First-principles data

Calculations on tetragonal LuNi (space group I41/amd) with r2SCAN meta-GGA yield a D_calc of 10.48 g/cm3, a signed distance to the hull of all other phases (positive above) of 10 meV per atom, a crystal binding energy relative to isolated atoms of 4.93 eV/atom and a DOS at EF of 0.70 per eV per atom.
Calculations on hexagonal La3Ni13B2 (space group P6/mmm) with r2SCAN meta-GGA yield a D_calc of 8.35 g/cm3, a signed distance to the hull of all other phases (positive above) of 5 meV per atom, a crystal binding energy relative to isolated atoms of 5.03 eV/atom and a DOS at EF of 0.47 per eV per atom.